Simulation summary

## 4H-SiC (P63mc), interstitial C next to interstitial O, 4H polytype, charge +2, Cs symmetry, local vibrational mode: the highest of 6 found about its light atoms, mainly a stretch of C-C
r²SCAN results
remark: further local modes may be missing
harmonic isotope shift ν(¹³C) − ν(¹²C) for substitution of the defect C atom: -39.5 cm⁻¹
harmonic isotope shift ν(¹³C) − ν(¹²C) for one C neighbor 1.39 Å from the defect's C: -16.1 cm⁻¹

## Si, B-C pair (B_Si–C_i), charge 0, C2v symmetry, local vibrational mode: the 3rd highest of 4, an asymmetric Si-B-Si stretch
r²SCAN results
Δω_harm (¹¹B→¹⁰B at defect B): 25.9 cm⁻¹